Simulation summary

transition-state theory on rev-vdW-DF2//r2SCAN+rVV10 run on non-crystalline HfO2 with 6.7 surface OH groups per square nanometer, reaction O-H* + Ru(cymene)(chd) → O-Ru(chd)(cymene·H)* (Ru(cymene)(chd) = (1,3-cyclohexadiene)(p-cymene)ruthenium), cell footprint 1.19 nm², gas pressure set to 10 Pa (remark: this method missed its lab check on sticking probabilities; a lower path may exist; one patch of a glass that a learned potential made; the product can fall back, so it assumes a further step that takes 1 s; with estimated vibrations) finished: log10(net TOF / s⁻¹) at 150 °C, without competing reactions = -16.8, log10(net TOF / s⁻¹) at 250 °C, without competing reactions = -16.7, log10(net TOF / s⁻¹) at 350 °C, without competing reactions = -16.6, log10(net TOF / s⁻¹) at 450 °C, without competing reactions = -16.5
HSE06 on r2SCAN geometries run on a-InGaZnO (In:Ga:Zn = 3:1:2), O atom (neighbours Ga at 1.86 Å (which has 4 O), Ga at 1.88 Å (4 O), Ga at 1.89 Å (3 O); 3.09 Å from the defect) at an O vacancy holding one H (charge 0; as H on metal; the missing O was bonded to 3 In and 1 Ga; nearest metals Zn at 1.7 Å, Ga at 1.8 Å, In at 2.5 Å, Zn at 2.9 Å and Zn at 3.5 Å) (remark: not checked against measurements; a learned potential made the glass; this form is never the stable one in HSE06) finished: ¹⁷O isotropic hyperfine coupling constant = -65.5 MHz, principal ¹⁷O hyperfine coupling constant of smallest magnitude = -56.3 MHz, principal ¹⁷O hyperfine coupling constant of intermediate magnitude = -56.8 MHz, largest-magnitude principal value of the ¹⁷O hyperfine tensor = -83.5 MHz
r2SCAN+rVV10//rev-vdW-DF2 run on reaction Al(hfac)I* → Al(hfac)* + I* on Al-terminated θ-CuAl2(001), hfac: hexafluoroacetylacetonate (remark: the same calculation in rev-vdW-DF2 missed its lab check) finished: reaction barrier measured from the adsorbed reactant = 0.82 eV
r2SCAN run on rutile SnO2 (#136), Ga substituting for Sn neighboring interstitial H (Ga_Sn–H_i), charge 0, atom: Ga with 6 O at 1.89 to 2.24 Å, part of the defect finished: Ga Bader charge q (ground state) = 2.00 e
r2SCAN+rVV10 run on clean monoclinic ZrO2(-111), reaction HfCl3* → HfCl2* + Cl* (further dissociation; following HfCl4 → HfCl3* + Cl*; the grafted Hf is bonded to two O of the surface), lateral cell area of 1.33 nm² (remark: not checked against measurements) finished: reaction energy (ΔE_rxn) = 0.58 eV, reaction energy for forming the product at the most favourable site found = 0.45 eV
LC-ωPBE-D3(BJ)/SMD//B3LYP-D4 run on wet-etch step in which aqueous HF2⁻ breaks the Si-O bond of the SiO2 cluster model Si(OH)F2-OSiH3, plus 3 explicit H2O, etchant conc. 1 M, proceeding associatively on a path other than the lowest found (remark: this method missed its lab check) finished: ΔG‡ at 25 °C (maximum rise in G from the reactants or any prior minimum) = 34.6 kJ mol⁻¹
DD-r2SCAN run on 4H-SiC, interstitial Fe (Fe_i), μ_tot(q = 0) = 2 μB, μ_tot(q = -1) = 1 μB (remark: such values missed their lab check) finished: reorganisation energy λ for q = 0, starting at the q = -1 equilibrium geometry = 0.43 eV, mean number of phonons emitted (Huang–Rhys factor) on relaxing in charge state 0 from the charge -1 geometry = 9.2, effective vibrational quantum ħΩ at charge 0 along the generalized coordinate Q between charge states 0 and -1 = 40 meV, reorganisation energy λ for q = -1, starting at the q = 0 equilibrium geometry = 0.43 eV, mean number of phonons emitted (Huang–Rhys factor) on relaxing in charge state -1 from the charge 0 geometry = 9.2, effective vibrational quantum ħΩ at charge -1 along the generalized coordinate Q between charge states 0 and -1 = 41 meV
vdW-DF2 run on PH3/Cu(100), clean surface, adsorbed as the whole molecule, 0.99 per square nanometre (remark: the same calculation in r2SCAN+rVV10 missed its lab check) finished: adsorption energy E_ads (negative = exothermic) = -0.53 eV